{"formula": "AgAu2Sn4", "sg": "R-3m, No. 166", "xc": "DFT-LDA", "mean density of states in a window of roughly ±0.2 eV centred on EF [states/eV per atom]": 0.417}
{"formula": "(110) Ca3GaZn2 surface", "sg": "P4/mmm, No. 123", "case": "7.6 Å thick layer", "xc": "DFT (PBEsol)", "remark": "doubtful", "mean density of states in a window of roughly ±0.2 eV centred on EF [states/eV per atom]": 0.855}
{"formula": "Hf3Pd2NiGaAl2", "case": "(010) film, about 12 Å thick ({10-10} on the underlying hexagonal axes)", "xc": "r2SCAN meta-GGA", "mean density of states in a window of roughly ±0.2 eV centred on EF [states/eV per atom]": 0.555}
{"formula": "(001) MoNbSi surface", "sg": "Pnma, No. 62", "case": "4.0 Å thick layer", "xc": "SCAN+rVV10", "mean density of states in a window of roughly ±0.2 eV centred on EF [states/eV per atom]": 0.862}
{"formula": "InPt2Pu2", "sg": "P4/mbm, No. 127", "xc": "DFT (PBEsol)", "remark": "not the ground state", "mean density of states in a window of roughly ±0.2 eV centred on EF [states/eV per atom]": 3.155, "near-EF spin polarization [%]": 81.30, "largest local spin magnetic moment μ_spin [Bohr magnetons]": 4.709}
{"formula": "TiNbNi", "sg": "Ima2", "case": "(010) surface, 6.1 Å film", "xc": "r2SCAN meta-GGA", "mean density of states in a window of roughly ±0.2 eV centred on EF [states/eV per atom]": 1.094}
{"formula": "IrRh4In5", "sg": "P4/mmm", "case": "(110) surface, 8.8 Å film", "xc": "r2SCAN meta-GGA", "mean density of states in a window of roughly ±0.2 eV centred on EF [states/eV per atom]": 0.509}
{"formula": "NiPt2W", "case": "thin (100)-oriented layer, ~10 Å thick ({110} of the parent tetragonal lattice)", "xc": "WC", "mean density of states in a window of roughly ±0.2 eV centred on EF [states/eV per atom]": 0.735}
{"formula": "CuNi2Sb", "case": "thin (110)-oriented layer, around 10 Å in thickness", "xc": "r2SCAN meta-GGA", "mean density of states in a window of roughly ±0.2 eV centred on EF [states/eV per atom]": 0.579}
{"formula": "SiTe", "sg": "R-3m, No. 166", "case": "2D form, 2-layer", "xc": "r²SCAN+rVV10", "mean density of states in a window of roughly ±0.2 eV centred on EF [states/eV per atom]": 0.117}
{"formula": "Cr3CAs", "sg": "Cmcm", "xc": "DFT (PBEsol)", "remark": "not the ground state; doubtful: it relaxed to a cell whose proportions differ from the given one's by over 8%", "mean density of states in a window of roughly ±0.2 eV centred on EF [states/eV per atom]": 1.001, "near-EF spin polarization [%]": -6.54, "largest local spin magnetic moment μ_spin [Bohr magnetons]": 0.545}
{"formula": "Bi4Pt2Rh", "sg": "C2/m, No. 12", "xc": "DFT (PBEsol)", "mean density of states in a window of roughly ±0.2 eV centred on EF [states/eV per atom]": 0.493, "Hill-averaged shear modulus GH [GPa]": 34.01, "Hill Young's modulus EH [GPa]": 91.00, "Hill-averaged Poisson ratio": 0.338, "aggregate compressional wave velocity VP [km s⁻¹]": 3.231, "transverse elastic wave velocity in the polycrystal [km s⁻¹]": 1.599}
{"formula": "(110) In5Sn6 surface", "sg": "C2/m, No. 12", "case": "16.2 Å thick layer", "xc": "r2SCAN meta-GGA", "mean density of states in a window of roughly ±0.2 eV centred on EF [states/eV per atom]": 0.412}
{"formula": "ScAl2", "sg": "P63/mmc", "case": "(10-10) surface, 9.2 Å film", "xc": "DFT-LDA", "mean density of states in a window of roughly ±0.2 eV centred on EF [states/eV per atom]": 0.830}
{"formula": "(111) In2Rh surface", "sg": "Fm-3m, No. 225", "case": "14.5 Å thick layer", "xc": "DFT (PBEsol)", "remark": "doubtful", "mean density of states in a window of roughly ±0.2 eV centred on EF [states/eV per atom]": 0.597}
{"formula": "Hf2ZnC", "sg": "R-3m", "case": "(11-20) surface, 6.5 Å film", "xc": "DFT (PBEsol)", "mean density of states in a window of roughly ±0.2 eV centred on EF [states/eV per atom]": 0.760}
{"formula": "(0001) Cd2EuSb2 surface", "sg": "P-3m1, No. 164", "case": "14.9 Å thick layer", "xc": "PBEsol+SOC", "remark": "doubtful", "mean density of states in a window of roughly ±0.2 eV centred on EF [states/eV per atom]": 0.847}
{"formula": "Ta5W4Al", "sg": "P4/mmm", "case": "(110) surface, 9.2 Å film", "xc": "HSE12s", "remark": "doubtful", "mean density of states in a window of roughly ±0.2 eV centred on EF [states/eV per atom]": 0.569}
{"formula": "GaPdY2", "sg": "P4/mmm, No. 123", "xc": "DFT-LDA", "mean density of states in a window of roughly ±0.2 eV centred on EF [states/eV per atom]": 0.575, "⟨vF⟩ [10⁵ m/s]": 4.048}
{"formula": "MgIn8", "sg": "I4/mmm", "case": "(001) surface, 7.3 Å film", "xc": "BEEF-vdW", "remark": "doubtful", "mean density of states in a window of roughly ±0.2 eV centred on EF [states/eV per atom]": 0.247}
{"formula": "(110) AlNbTiW surface", "sg": "P4mm, No. 99", "case": "9.2 Å thick layer", "xc": "r2SCAN meta-GGA", "mean density of states in a window of roughly ±0.2 eV centred on EF [states/eV per atom]": 0.742}
{"formula": "La2Rh2Pd", "sg": "P4/mbm", "xc": "rev-vdW-DF2", "mean density of states in a window of roughly ±0.2 eV centred on EF [states/eV per atom]": 0.473}
{"formula": "(10-11) La2Pd6Zn surface", "sg": "P-3m1, No. 164", "case": "7.6 Å thick layer", "xc": "r2SCAN meta-GGA", "mean density of states in a window of roughly ±0.2 eV centred on EF [states/eV per atom]": 0.293}
{"formula": "(110) CoFeTiV surface", "sg": "F-43m, No. 216", "case": "8.2 Å thick layer", "xc": "DFT (PBEsol)", "mean density of states in a window of roughly ±0.2 eV centred on EF [states/eV per atom]": 0.904, "near-EF spin polarization [%]": 28.93, "largest local spin magnetic moment μ_spin [Bohr magnetons]": 0.795}
{"formula": "AsCoHfZr", "sg": "P2_1/m, No. 11", "xc": "HISS", "mean density of states in a window of roughly ±0.2 eV centred on EF [states/eV per atom]": 0.426}
{"formula": "(110) Pt3Ru surface", "sg": "P4/mmm, No. 123", "case": "7.7 Å thick layer", "xc": "HSE06 hybrid DFT", "remark": "doubtful", "mean density of states in a window of roughly ±0.2 eV centred on EF [states/eV per atom]": 0.957}
{"formula": "(100) Ni2Si2Zr surface", "sg": "I4/mmm, No. 139", "case": "7.5 Å thick layer", "xc": "r2SCAN meta-GGA", "mean density of states in a window of roughly ±0.2 eV centred on EF [states/eV per atom]": 0.802}
{"formula": "(110) CoMgSc2 surface", "sg": "P4/mmm, No. 123", "case": "8.8 Å thick layer", "xc": "HSE06 hybrid DFT", "mean density of states in a window of roughly ±0.2 eV centred on EF [states/eV per atom]": 0.311, "largest local spin magnetic moment μ_spin [Bohr magnetons]": 1.542}
{"formula": "CrMnSe4", "sg": "P2/m, No. 10", "case": "2D form, 2-layer", "xc": "rVV10", "mean density of states in a window of roughly ±0.2 eV centred on EF [states/eV per atom]": 0.398, "near-EF spin polarization [%]": 68.95, "largest local spin magnetic moment μ_spin [Bohr magnetons]": 2.991}
{"formula": "Ba3Ga2Si4", "sg": "C2/m", "case": "(110) surface, 7.9 Å film", "xc": "HSE06 hybrid DFT", "mean density of states in a window of roughly ±0.2 eV centred on EF [states/eV per atom]": 0.300}
{"formula": "(110) MoNbW2 surface", "sg": "Fm-3m, No. 225", "case": "11.2 Å thick layer", "xc": "HSE06 hybrid DFT", "mean density of states in a window of roughly ±0.2 eV centred on EF [states/eV per atom]": 0.533}
{"formula": "Ti2Rh", "sg": "I4/mmm", "case": "(001) surface, 19.4 Å film", "xc": "DFT (PBEsol)", "mean density of states in a window of roughly ±0.2 eV centred on EF [states/eV per atom]": 1.045}